First-principles data

## a single Pt adatom at a B step (with a triangular microfacet) of Cu(111)
transition-state theory on RPBE with r2SCAN+rVV10's prefactor results
remark: the same calculation in r2SCAN+rVV10 missed its lab check on barriers; the adatom is metastable, as it's lower once it enters or rearranges the surface
rate per path of descending the step by a hop (25 °C): 0.036 s⁻¹
rate per path of descending the step by a hop (100 °C): 19 s⁻¹
rate per path of descending the step by a hop (250 °C): 25000 s⁻¹
rate per path of descending the step by a hop (400 °C): 1.3e+06 s⁻¹

## single W adatom at a close-packed step of Mo(110)
transition-state theory on RPBE with r2SCAN+rVV10's prefactor results
remark: the same calculation in r2SCAN+rVV10 missed its lab check on barriers
rate per path of descending the step by a hop (25 °C): 2.9e-17 s⁻¹
rate per path of descending the step by a hop (100 °C): 1.8e-11 s⁻¹
rate per path of descending the step by a hop (250 °C): 7.3e-05 s⁻¹
rate per path of descending the step by a hop (400 °C): 0.34 s⁻¹

## Ir/Ir(111), single adatom at a B-type step with alternating Ir and Ag edge atoms
transition-state theory on RPBE with r2SCAN+rVV10's prefactor results
remark: the same calculation in r2SCAN+rVV10 missed its lab check on barriers; the adatom is metastable, as it's lower once it enters or rearranges the surface; the added element's arrangement is assumed
rate per path of descending the step by a hop (25 °C): 2e-13 s⁻¹
rate per path of descending the step by a hop (100 °C): 2.3e-08 s⁻¹
rate per path of descending the step by a hop (250 °C): 0.013 s⁻¹
rate per path of descending the step by a hop (400 °C): 21 s⁻¹

## single Ru adatom at a B step of stepped Ru(0001) (triangular microfacet, every third step-edge site being Mn)
transition-state theory on r2SCAN+rVV10 with PBEsol's prefactor results
remark: this method missed its lab check on barriers; the program warned about an electronic state; functionals disagree on its spin; the added element's arrangement is assumed
rate per path of descending the step by a hop (25 °C): 0.069 s⁻¹
rate per path of descending the step by a hop (100 °C): 36 s⁻¹
rate per path of descending the step by a hop (250 °C): 44000 s⁻¹
rate per path of descending the step by a hop (400 °C): 2.3e+06 s⁻¹

## Rh/Rh(111), single adatom at a B-type step with alternating Rh and W edge atoms
transition-state theory on RPBE with PBEsol's prefactor results
remark: the same calculation in r2SCAN+rVV10 missed its lab check on barriers; the added element's arrangement is assumed
rate per path of descending the step by a hop (25 °C): 8.3e+07 s⁻¹
rate per path of descending the step by a hop (100 °C): 6.2e+08 s⁻¹
rate per path of descending the step by a hop (250 °C): 6.2e+09 s⁻¹
rate per path of descending the step by a hop (400 °C): 2.2e+10 s⁻¹